{"formula": "AlH4", "sg": "P-31m", "xc": "r2SCAN+rVV10", "electron occupation of the 3p subshell per aluminum atom": 1.7, "Al 3p-band center vs. VBM (occupied states) [eV]": -3.01, "electron occupation of the 1s subshell per hydrogen atom": 1.1, "H 1s-band center vs. VBM (occupied states) [eV]": -2.28}
{"formula": "BaCa5Mg4", "sg": "P4/mmm", "xc": "DFT (r2SCAN)", "electron occupation of the 5p subshell per barium atom": 6.0, "centroid of the occupied Ba 5p PDOS (EF = 0) [eV]": -14.48}
{"formula": "Sc6ZnP2S3", "sg": "C2/m", "xc": "DFT (r2SCAN)", "electron occupation of the 3d subshell per scandium atom": 2.0, "centroid of the occupied Sc 3d PDOS (EF = 0) [eV]": -2.89, "electron occupation of the 3d subshell per zinc atom": 9.9, "centroid of the occupied Zn 3d PDOS (EF = 0) [eV]": -7.43, "electron occupation of the 3p subshell per phosphorus atom": 4.1, "centroid of the occupied P 3p PDOS (EF = 0) [eV]": -3.40}
{"formula": "CdBiSb", "sg": "C2", "xc": "r2SCAN+rVV10", "electron occupation of the 4d subshell per cadmium atom": 10, "centroid of the occupied Cd 4d PDOS (EF = 0) [eV]": -9.24, "electron occupation of the 6s subshell per bismuth atom": 1.9, "centroid of the occupied Bi 6s PDOS (EF = 0) [eV]": -10.96, "electron occupation of the 6p subshell per bismuth atom": 3.4, "centroid of the occupied Bi 6p PDOS (EF = 0) [eV]": -2.63}
{"formula": "Na3InBr4", "sg": "P2/c", "xc": "r2SCAN+rVV10", "electron occupation of the 5s subshell per indium atom": 1.9, "In 5s-band center vs. VBM (occupied states) [eV]": -2.31, "electron occupation of the 5p subshell per indium atom": 0.9, "electron occupation of the 4p subshell per bromine atom": 5.6, "Br 4p-band center vs. VBM (occupied states) [eV]": -2.48}
{"formula": "Ni3Pt4Si", "sg": "I4/mmm", "xc": "DFT (r2SCAN)", "electron occupation of the 3d subshell per nickel atom": 8.8, "centroid of the occupied Ni 3d PDOS (EF = 0) [eV]": -1.90, "electron occupation of the 5d subshell per platinum atom": 9.0, "centroid of the occupied Pt 5d PDOS (EF = 0) [eV]": -4.02, "electron occupation of the 3p subshell per silicon atom": 2.8, "centroid of the occupied Si 3p PDOS (EF = 0) [eV]": -5.68}
{"formula": "BiCuP2Se6", "sg": "R-3", "xc": "r2SCAN+rVV10", "electron occupation of the 6s subshell per bismuth atom": 2.0, "Bi 6s-band center vs. VBM (occupied states) [eV]": -10.44, "electron occupation of the 6p subshell per bismuth atom": 2.3, "electron occupation of the 3d subshell per copper atom": 9.8, "Cu 3d-band center vs. VBM (occupied states) [eV]": -1.58, "electron occupation of the 3p subshell per phosphorus atom": 3.0}
{"formula": "Mg6IrPt2", "sg": "P-3m1", "xc": "DFT (r2SCAN)", "electron occupation of the 5d subshell per iridium atom": 8.8, "centroid of the occupied Ir 5d PDOS (EF = 0) [eV]": -2.24, "electron occupation of the 5d subshell per platinum atom": 9.4, "centroid of the occupied Pt 5d PDOS (EF = 0) [eV]": -3.49}